r²SCAN gives V on Ti's site in Ti3SiC2 [P63/mmc] (the lowest of the inequivalent sites) a V Bader charge of 1.33 e, a V site moment, m(V) of 0 μB, a relaxation volume ΔV$_{rel}$ of -3.8 Å3 and a shortest vanadium-carbon distance of 2.02 Å.
r²SCAN gives vanadium diffusing by the vacancy mechanism in RhSi [#62] (substitutional on the Rh site, paired with a Rh vacancy, b < a < c setting) a QTAIM (Bader) net atomic charge of V at the saddle point of 1.03 e, a local magnetic moment on V in the transition state of 1.74 μB, a relaxation volume ΔV$_{rel}$ at the transition state of 1.2 Å3, a minimum V-Si distance at the transition state of 2.44 Å and a minimum V-Rh distance at the transition state of 2.80 Å.